DFT results

With DFT-LDA, we obtain for a nanosheet of SnAsSe$_{3}$ (space group #186) (number of layers: 3) an electronic density of states near the Fermi level (within about 0.2 eV) of 0.510 states/eV per atom.
Calculations on HfIrCoAl intermetallic (space group #216) with optB86b-vdW yield an electronic density of states near the Fermi level (within about 0.2 eV) of 0.398 states/eV per atom, a mean Fermi speed of 3.739 10⁵ m/s, a spin polarization near the Fermi level of 43.08 % and a maximum site-projected spin moment of 0.907 Bohr magnetons.
With HSE, we obtain for the (100) surface of YRhAu$_{2}$ intermetallic (space group #119) (12.5-Å-thick slab) an electronic density of states near the Fermi level (within about 0.2 eV) of 0.271 states/eV per atom.
Calculations on Ag$_{2}$TcI$_{6}$ (silver technetium iodide) (space group #148) with r²SCAN+rVV10 yield an electronic density of states near the Fermi level (within about 0.2 eV) of 1.003 states/eV per atom.
Calculations on the (100) surface of Y$_{3}$GaSi$_{3}$ (yttrium gallium silicide) (space group #44) (9.7-Å-thick slab) with HSE yield an electronic density of states near the Fermi level (within about 0.2 eV) of 0.498 states/eV per atom.
Calculations on the AlB2-type magnesium diboride(10$\bar{1}$1) surface (8.5-Å-thick slab) with HSEsol yield an electronic density of states near the Fermi level (within about 0.2 eV) of 0.199 states/eV per atom.
Calculations on the (100) surface of Zr$_{2}$FeSi$_{2}$ (zirconium iron silicide) (space group #127) (9.2-Å-thick slab) with optB88-vdW yield an electronic density of states near the Fermi level (within about 0.2 eV) of 0.721 states/eV per atom.
With MGGAC, we obtain for the (110) surface of Mg$_{3}$Sc$_{4}$Hf intermetallic (space group #123) (11.4-Å-thick slab) an electronic density of states near the Fermi level (within about 0.2 eV) of 1.036 states/eV per atom.
With GGA-PBEsol, we obtain for the (100) surface of Mg6AuGa (space group I4/mmm) (9.8 Å film) an electronic density of states near the Fermi level (within about 0.2 eV) of 0.376 states/eV per atom.
Calculations on Cd$_{4}$SSe$_{3}$ (space group #12) with GGA-PBEsol yield an electronic density of states near the Fermi level (within about 0.2 eV) of 0.259 states/eV per atom.
With GGA-PBEsol, we obtain for BaLaNi2As2 (space group P-3m1) an electronic density of states near the Fermi level (within about 0.2 eV) of 0.469 states/eV per atom, a shear modulus (VRH average) of 38.75 GPa, an E$_{Hill}$ of 100.8 GPa, an elastic constant C$_{11}$ of 148.2 GPa, an elastic constant C$_{12}$ of 75.40 GPa and an elastic constant C$_{13}$ of 50.29 GPa.
With HSE12+SOC, we obtain for the (11$\bar{2}$0) surface of LaAg$_{2}$Zn intermetallic (space group #166) (9.1-Å-thick slab) an electronic density of states near the Fermi level (within about 0.2 eV) of 0.572 states/eV per atom.
With r²SCAN, we obtain for AgCu$_{9}$ intermetallic (space group #65) an electronic density of states near the Fermi level (within about 0.2 eV) of 0.288 states/eV per atom.
Calculations on the (110) surface of Ca$_{4}$Ga$_{2}$N (calcium gallium nitride) (space group #141) (8.4-Å-thick slab) with WC yield an electronic density of states near the Fermi level (within about 0.2 eV) of 0.422 states/eV per atom.
Calculations on the In$_{5}$N$_{2}$P$_{2}$Sb(100) surface (space group #119) (7.8-Å-thick slab) with DFT-LDA yield an electronic density of states near the Fermi level (within about 0.2 eV) of 0.111 states/eV per atom.
Calculations on the (001) surface of MgYGe (magnesium yttrium germanide) (space group #139) (7.6-Å-thick slab) with WC yield an electronic density of states near the Fermi level (within about 0.2 eV) of 0.188 states/eV per atom.
Calculations on the (11$\bar{2}$0) surface of TaNiSi (tantalum nickel silicide) (space group #166) (5.8-Å-thick slab) with r²SCAN yield an electronic density of states near the Fermi level (within about 0.2 eV) of 0.689 states/eV per atom.
With r²SCAN, we obtain for the (100) surface of BaAg$_{2}$Ge$_{2}$ (barium silver germanide) (space group #139) (4.6-Å-thick slab) an electronic density of states near the Fermi level (within about 0.2 eV) of 0.668 states/eV per atom.
Calculations on TiCoAl$_{2}$ intermetallic (space group #166) with r²SCAN yield an electronic density of states near the Fermi level (within about 0.2 eV) of 0.736 states/eV per atom, a mean Fermi speed of 2.830 10⁵ m/s, a spin polarization near the Fermi level of -26.70 % and a maximum site-projected spin moment of 1.603 Bohr magnetons.
Calculations on LuPb2 (space group I4/mmm) with GGA-PBEsol yield an electronic density of states near the Fermi level (within about 0.2 eV) of 0.888 states/eV per atom and a mean Fermi speed of 6.095 10⁵ m/s.
With optB88-vdW, we obtain for the (010) surface of Mn$_{2}$Co$_{3}$Al intermetallic (space group #65) (17.8-Å-thick slab) an electronic density of states near the Fermi level (within about 0.2 eV) of 0.654 states/eV per atom, a spin polarization near the Fermi level of 38.19 % and a maximum site-projected spin moment of 3.111 Bohr magnetons.
With r²SCAN+SOC, we obtain for the (100) surface of LaCuAlSi$_{2}$ (lanthanum copper aluminum silicide) (space group #119) (6.1-Å-thick slab) an electronic density of states near the Fermi level (within about 0.2 eV) of 0.533 states/eV per atom.
With EV93, we obtain for CaLa$_{4}$Zn$_{5}$ intermetallic (space group #123) an electronic density of states near the Fermi level (within about 0.2 eV) of 0.931 states/eV per atom.
With PBEsol+SOC, we obtain for a (001) surface slab of MnSi$_{2}$ (manganese disilicide) (with a thickness of about 15 Å) an electronic density of states near the Fermi level (within about 0.2 eV) of 0.528 states/eV per atom, a maximum site-projected spin moment of 0.911 Bohr magnetons and a max. abs. orbital moment on a single atom of 0.001 Bohr magnetons.
Calculations on ScAu$_{5}$ intermetallic (space group #12) with r²SCAN yield an electronic density of states near the Fermi level (within about 0.2 eV) of 0.372 states/eV per atom.
With HSE, we obtain for the (100) surface of Ca$_{2}$In$_{3}$ intermetallic (space group #43) (5.4-Å-thick slab) an electronic density of states near the Fermi level (within about 0.2 eV) of 0.467 states/eV per atom.
Calculations on the (11$\bar{2}$0) surface of Ag$_{6}$Cu intermetallic (space group #148) (3.7-Å-thick slab) with r²SCAN yield an electronic density of states near the Fermi level (within about 0.2 eV) of 0.282 states/eV per atom.
Calculations on the (110) surface of MgNbZn$_{2}$ intermetallic (space group #123) (4.1-Å-thick slab) with GGA-PBEsol (remark: doubtful) yield an electronic density of states near the Fermi level (within about 0.2 eV) of 0.696 states/eV per atom.
With MS1, we obtain for Rh$_{3}$Si (rhodium silicide) (space group #140) an electronic density of states near the Fermi level (within about 0.2 eV) of 0.756 states/eV per atom.
With GGA-PBEsol, we obtain for the UPS(100) surface (space group #129) (7.4-Å-thick slab) an electronic density of states near the Fermi level (within about 0.2 eV) of 1.832 states/eV per atom, a spin polarization near the Fermi level of 89.21 % and a maximum site-projected spin moment of 1.625 Bohr magnetons.
Calculations on Ti$_{2}$NbMoC$_{4}$ (titanium niobium molybdenum carbide) (space group #166) with r²SCAN yield an electronic density of states near the Fermi level (within about 0.2 eV) of 0.369 states/eV per atom.
Calculations on BaPtZn intermetallic (space group #194) with optB88-vdW yield an electronic density of states near the Fermi level (within about 0.2 eV) of 0.444 states/eV per atom.